Calculated properties

Compound & Symmetry & System & Theory & Remark & Result \\
\hline
orthorhombic Sn₅Ge₉ & Imm2 & - & MGGAC & - & density of states within about 0.4 eV of the Fermi level 0.028 states/eV per atom \\
CdI2-type SnSe₂ & - & Rh_Sn defect, 1 out of 9 & rVV10 & - & substitution energy -0.39 eV \\
triclinic In₃AlAs₂Sb₂ & P1 & Va_Al× defect, 32-atom supercell, referenced to the pure elements & DFT (PBEsol) & - & formation energy 2.77 eV \\
tetragonal ordered Hf₀.₅Ti₀.₅N & I4₁/amd & (001) facet, 8.7 Å thin film & PET-OMat-S (machine-learned potential) & - & surface energy 1.12 J/m2 \\
monoclinic Ti₅VC₃N₃ & Pm & Va_Ti× defect (next to 1 C and 5 N), 24-atom supercell, referenced to the pure elements & OFR2 & doubtful: it includes the strain energy of another functional's geometry & formation energy 4.60 eV \\
tetragonal HfVGe & P4/nmm & (100) facet, 14.6 Å thin film & r²SCAN+SOC & - & density of states within about 0.2 eV of the Fermi level 0.612 states/eV per atom \\
tetragonal TaW₄Ge₂Si₈ & I4/mmm & As_Ge defect, with 12.5% arsenic & r²SCAN+D3(BJ)-ATM & - & density of states within about 0.4 eV of the Fermi level 0.171 states/eV per atom \\
rhombohedral Ca₂NBr & R3̄m & - & DFT (PBEsol) & - & formation energy -1.54 eV/atom \\
tetragonal CrPt₂Al & P4/mmm & Cr_Al× defect, 32-atom supercell, referenced to the pure elements & SevenNet-l3i5 (machine-learned potential) & - & formation energy 1.31 eV \\
orthorhombic Nb₂MoVS₈ & Pmm2 & Va_S× defect (next to 1 Mo and 2 Nb), supercell size: 24 atoms & OFR2 & - & density of states within about 0.4 eV of the Fermi level 0.406 states/eV per atom; spin polarisation near the Fermi level -22.41 %; net spin moment of the cell 4.626 μB; largest spin moment on one atom 1.135 μB \\
tetragonal Sr₃SiO₅ & P4/ncc & Rb_Sr defect (6-fold site), 1 out of 12 & DFT (r2SCAN) & - & lattice constant a 7.003 Å; lattice constant c 10.82 Å; mean distance from the doped site to its 6 nearest neighbours 2.752 Å; change in volume per atom 1.599 % \\
trigonal Li₂RhO₂F & P3̄m1 & - & DFT (PBEsol) & - & computed widest gap near the Fermi level 1.662 eV; computed gap between filled and empty levels 1.662 eV \\
monoclinic LaPd₆Cu₆ & C2/m & Va_Pd× defect (site 3 of 3), 26-atom supercell, referenced to the pure elements & DFT (PBEsol) & - & formation energy 1.79 eV \\
tetragonal Ti₅Rh₄Pt & P4/mmm & (101) facet, 8.6 Å thin film & DFT (PBEsol) & - & density of states within about 0.2 eV of the Fermi level 1.081 states/eV per atom \\
rhombohedral Hf₂RhAl₃ & R3̄m & Ge_Al defect, with 16.7% germanium & SCAN+rVV10 & - & density of states within about 0.4 eV of the Fermi level 0.681 states/eV per atom \\
Sn3SiO8 & Immm & In substituting for Sn (site 1 of 2), 1 in 9 & DFT (PBEsol) & - & computed widest gap near the Fermi level 1.521 eV; computed gap between filled and empty levels 0.000 eV \\